First-principles data

Within rev-vdW-DF2, an ordered monolayer of the phosphonic acid C6H7O3P (R-PO(OH)2 → RPO3H* + ½ H2, R = phenyl) on bare W(110) (remark: this kind of calculation missed its lab check; at one density or more, a ring has leant over, and binds through its carbons; at one density or more, a proton has passed between the heads, so the equation gives their average form) is found to have a grafting density giving the lowest per-molecule energy (of 3.54, 4.04 and 4.72) of 4.04 molecules/nm².
An ordered monolayer of the aminosilane C16H37NSi (O-H* + R-SiMe2(NMe2) → O-SiMe2R* + HNMe2, R = dodecyl) on Si(111), with one OH on each top Si atom was studied in BEEF-vdW on rev-vdW-DF2 geometries (remark: this kind of calculation missed its lab check; at one density or more, includes a rearrangement of the surface), where its grafting density giving the lowest per-molecule energy (of 2.23, 2.61 and 3.13) equals 2.61 molecules/nm².
Within rev-vdW-DF2, an ordered monolayer of the amine C18H39N (R-NH2 → RNH2*, R = octadecyl) on unmodified aluminum (111) (remark: this kind of calculation missed its lab check) is found to have a grafting density giving the lowest per-molecule energy (of 3.63, 4.15 and 4.84) of 3.63 molecules/nm².
An ordered monolayer of the carboxylic acid C12H25NO2 (R-COOH → RCOO* + ½ H2, R = 11-aminoundecyl) on unmodified molybdenum (110) was studied in optB88-vdW on rev-vdW-DF2 geometries (remark: this kind of calculation missed its lab check; at one density or more, a carboxylate has bent over, and binds through its carbon too), where its grafting density giving the lowest per-molecule energy (of 3.58, 4.09 and 4.77) equals 3.58 molecules/nm².
An ordered monolayer of C6H6O (R-OH → RO* + H*, R = phenyl, H* on a surface anion) on bare monoclinic WO3(001) was studied in optB88-vdW on rev-vdW-DF2 geometries (remark: this kind of calculation missed its lab check; at one density or more, protons moved, so the layer isn't quite the equation's product), where its packing density with the lower energy per molecule (1.84 vs. 3.69) equals 3.69 molecules/nm².
An ordered monolayer of the alcohol C4H10O (R-OH → RO* + H*, R = butyl, H* on a surface anion) on clean wurtzite ZnO(10-10) was studied in BEEF-vdW on rev-vdW-DF2 geometries (remark: this kind of calculation missed its lab check; at one density or more, protons moved, so the layer isn't quite the equation's product), where its grafting density giving the lowest per-molecule energy (of 2.98, 3.98 and 4.47) equals 3.98 molecules/nm².
An ordered monolayer of the thiol C18H38S (R-SH → RS* + ½ H2, R = octadecyl) on bare β-Mo2N(001) was studied in rev-vdW-DF2 (remark: this kind of calculation missed its lab check; r2SCAN+rVV10's magnetism here may be an artefact), where its packing density with the lower energy per molecule (3.69 vs. 5.54) equals 3.69 molecules/nm².
Within optB88-vdW on rev-vdW-DF2 geometries, an ordered monolayer of the amine C6H7N (R-NH2 → RNH2*, R = phenyl) on pristine (0001) surface of hexagonal La2O3 (remark: this kind of calculation missed its lab check) is found to have a grafting density giving the lowest per-molecule energy (of 2.99, 3.74 and 4.99) of 2.99 molecules/nm².
Within BEEF-vdW on rev-vdW-DF2 geometries, an ordered monolayer of the phosphonic acid C12H11O3P (R-PO(OH)2 → RPO3H* + ½ H2, R = biphenyl-4-yl) on unmodified cobalt (0001) (remark: this kind of calculation missed its lab check) is found to have a grafting density giving the lowest per-molecule energy (of 3.17, 3.81 and 4.76) of 3.17 molecules/nm².
Within rev-vdW-DF2, an ordered monolayer of the carboxylic acid C13H26O2 (R-COOH → RCOO* + ½ H2, R = dodecyl) on unmodified ruthenium (10-10) (remark: this kind of calculation missed its lab check) is found to have a packing density with the lower energy per molecule (3.49 vs. 4.36) of 4.36 molecules/nm².
Within BEEF-vdW on rev-vdW-DF2 geometries, an ordered monolayer of the carboxylic acid C5H10O2 (R-COOH → RCOO* + H*, R = butyl, H* on a surface anion) on bare (110)-oriented RuO2 surface (remark: this kind of calculation missed its lab check; r2SCAN+rVV10's magnetism here may be an artefact; at one density or more, not every molecule is bonded to the surface; at one density or more, protons moved, so the layer isn't quite the equation's product; at one density or more, without spin, though the layer may be magnetic) is found to have a grafting density giving the lowest per-molecule energy (of 2.55, 3.4 and 5.1) of 2.55 molecules/nm².
An ordered monolayer of the thiol C2H6S (R-SH → RS* + H*, R = ethyl, H* on a surface anion) on bare rutile TiO2(110) was studied in optB88-vdW on rev-vdW-DF2 geometries (remark: this kind of calculation missed its lab check; sensitive to the slab's thickness; at one density or more, not every molecule is bonded to the surface; at one density or more, protons moved, so the layer isn't quite the equation's product), where its grafting density giving the lowest per-molecule energy (of 2.61, 3.49 and 5.23) equals 2.61 molecules/nm².
Within BEEF-vdW on rev-vdW-DF2 geometries, an ordered monolayer of the thiol C8H18S (R-SH → RS* + ½ H2, R = octyl) on bare ZrN(100) (remark: this kind of calculation missed its lab check) is found to have a grafting density giving the lowest per-molecule energy (of 3.18, 3.82 and 4.77) of 4.77 molecules/nm².
An ordered monolayer of the phosphonic acid C6H7O3P (R-PO(OH)2 → RPO3H* + ½ H2, R = phenyl) on bare Re(0001) was studied in r2SCAN+rVV10 on rev-vdW-DF2 geometries (remark: this kind of calculation missed its lab check), where its grafting density giving the lowest per-molecule energy (of 3.81, 4.36 and 5.08) equals 5.08 molecules/nm².
An ordered monolayer of the alcohol C8H18O (R-OH → RO* + ½ H2, R = octyl) on bare (110)-oriented NiAl surface was studied in r2SCAN+rVV10 on rev-vdW-DF2 geometries (remark: this kind of calculation missed its lab check), where its packing density with the lower energy per molecule (3.46 vs. 4.33) equals 4.33 molecules/nm².
Within optB88-vdW on rev-vdW-DF2 geometries, an ordered monolayer of the amine C6H7N (R-NH2 → RNH2*, R = phenyl) on bare Ti(0001) (remark: this kind of calculation missed its lab check; r2SCAN+rVV10's magnetism here may be an artefact; at one density or more, not every molecule is bonded to the surface; at one density or more, a ring has leant over, and binds through its carbons; at one density or more, without spin, though the layer may be magnetic) is found to have a grafting density giving the lowest per-molecule energy (of 3.37, 3.85 and 4.49) of 3.37 molecules/nm².
Within rev-vdW-DF2, an ordered monolayer of the amine C10H6F17N (R-NH2 → RNH2*, R = 1H,1H,2H,2H-perfluorodecyl) on bare (10-10)-oriented AlN surface (remark: this kind of calculation missed its lab check; at one density or more, protons moved, so the layer isn't quite the equation's product) is found to have a grafting density giving the lowest per-molecule energy (of 2.16, 2.59 and 3.24) of 2.16 molecules/nm².
Within BEEF-vdW on rev-vdW-DF2 geometries, an ordered monolayer of the amine C18H39N (R-NH2 → RNH2*, R = octadecyl) on clean β-Ga2O3(010) slab (remark: this kind of calculation missed its lab check; at one density or more, includes a rearrangement of the surface) is found to have a grafting density giving the lowest per-molecule energy (of 1.46, 2.91 and 4.37) of 1.46 molecules/nm².
An ordered monolayer of the thiol C10H5F17S (R-SH → RS* + H*, R = 1H,1H,2H,2H-perfluorodecyl, H* on a surface anion) on bare rutile SnO2(110) was studied in rev-vdW-DF2 (remark: this kind of calculation missed its lab check; sensitive to the slab's thickness), where its grafting density giving the lowest per-molecule energy (of 1.86, 2.33 and 3.11) equals 1.86 molecules/nm².
Within r2SCAN+rVV10 on rev-vdW-DF2 geometries, an ordered monolayer of the carboxylic acid C8H8O2 (R-COOH → RCOO* + ½ H2, R = benzyl) on bare (110)-oriented RuAl surface (remark: this kind of calculation missed its lab check; r2SCAN+rVV10's magnetism here may be an artefact; at one density or more, a ring has leant over, and binds through its carbons) is found to have a packing density with the lower energy per molecule (3.19 vs. 3.99) of 3.19 molecules/nm².
An ordered monolayer of the phosphonic acid C18H39O3P (R-PO(OH)2 → RPO3H* + H*, R = octadecyl, H* on a surface anion) on bare tetragonal SrTiO3(001), SrO-ended was studied in r2SCAN+rVV10 on rev-vdW-DF2 geometries (remark: this kind of calculation missed its lab check; at one density or more, protons moved, so the layer isn't quite the equation's product; at one density or more, includes a rearrangement of the surface), where its grafting density giving the lowest per-molecule energy (of 2.2, 3.3 and 4.95) equals 2.20 molecules/nm².
An ordered monolayer of the amine C8H19N (R-NH2 → RNH2*, R = octyl) on unmodified gold (111) was studied in rev-vdW-DF2 (remark: this kind of calculation missed its lab check; without the herringbone reconstruction; at one density or more, not every molecule is bonded to the surface), where its grafting density giving the lowest per-molecule energy (of 3.92, 4.58 and 5.49) equals 5.49 molecules/nm².
An ordered monolayer of the sulfonic acid C10H5F17O3S (R-SO3H → RSO3* + ½ H2, R = 1H,1H,2H,2H-perfluorodecyl) on bare (100)-oriented TiN surface was studied in r2SCAN+rVV10 on rev-vdW-DF2 geometries (remark: this kind of calculation missed its lab check), where its grafting density giving the lowest per-molecule energy (of 2.8, 3.2 and 3.74) equals 3.74 molecules/nm².
Within optB88-vdW on rev-vdW-DF2 geometries, an ordered monolayer of the alkyne C14H26 (R-C≡CH → RCC* + ½ H2, R = dodecyl) on unmodified nickel (111) (remark: this kind of calculation missed its lab check) is found to have a grafting density giving the lowest per-molecule energy (of 3.85, 4.81 and 5.5) of 3.85 molecules/nm².
Within optB88-vdW on rev-vdW-DF2 geometries, an ordered monolayer of the phosphonic acid C10H6F17O3P (R-PO(OH)2 → RPO3H* + ½ H2, R = 1H,1H,2H,2H-perfluorodecyl) on bare Ir(111) (remark: this kind of calculation missed its lab check) is found to have a grafting density giving the lowest per-molecule energy (of 2.24, 2.62 and 3.14) of 3.14 molecules/nm².
Within r2SCAN+rVV10 on rev-vdW-DF2 geometries, an ordered monolayer of the phosphonic acid C11H25O4P (R-PO(OH)2 → RPO3H* + ½ H2, R = 11-hydroxyundecyl) on unmodified platinum (111) (remark: this kind of calculation missed its lab check; at one density or more, includes a rearrangement of the surface) is found to have a grafting density giving the lowest per-molecule energy (of 3.75, 4.28 and 5) of 5.00 molecules/nm².
Within r2SCAN+rVV10 on rev-vdW-DF2 geometries, an ordered monolayer of the sulfonic acid C4H10O3S (R-SO3H → RSO3* + H*, R = butyl, H* on a surface anion) on bare (10-10)-oriented GaN surface (remark: this kind of calculation missed its lab check) is found to have a grafting density giving the lowest per-molecule energy (of 2.43, 3.04 and 4.06) of 3.04 molecules/nm².
Within optB88-vdW on rev-vdW-DF2 geometries, an ordered monolayer of the phosphonic acid C12H27O3P (R-PO(OH)2 → RPO3* + H2, R = dodecyl) on unmodified silver (111) (remark: this kind of calculation missed its lab check) is found to have a grafting density giving the lowest per-molecule energy (of 3.47, 3.97 and 4.63) of 3.47 molecules/nm².
An ordered monolayer of the carboxylic acid C7HF5O2 (R-COOH → RCOO* + ½ H2, R = pentafluorophenyl) on unmodified copper (100) was studied in optB88-vdW on rev-vdW-DF2 geometries (remark: this kind of calculation missed its lab check), where its grafting density giving the lowest per-molecule energy (of 2.63, 3.16 and 3.94) equals 3.94 molecules/nm².
An ordered monolayer of the alkene C20H40 (Ge-H* + R-CH=CH2 → Ge-CH2CH2R*, R = octadecyl) on H-passivated Ge(111) surface with one H per top-layer Ge was studied in r2SCAN+rVV10 on rev-vdW-DF2 geometries (remark: this kind of calculation missed its lab check), where its packing density with the lower energy per molecule (3.61 vs. 4.81) equals 4.81 molecules/nm².
Within optB88-vdW on rev-vdW-DF2 geometries, an ordered monolayer of the carboxylic acid C12H25NO2 (R-COOH → RCOO* + H*, R = 11-aminoundecyl, H* on a surface anion) on clean monoclinic HfO2(-111) (remark: this kind of calculation missed its lab check) is found to have a packing density with the lower energy per molecule (2.29 vs. 4.58) of 2.29 molecules/nm².
Within r2SCAN+rVV10 on rev-vdW-DF2 geometries, an ordered monolayer of the carboxylic acid C13H26O2 (R-COOH → RCOO* + H*, R = dodecyl, H* on a surface anion) on bare α-Al2O3(1-102) (remark: this kind of calculation missed its lab check) is found to have a packing density with the lower energy per molecule (2.74 vs. 4.11) of 4.11 molecules/nm².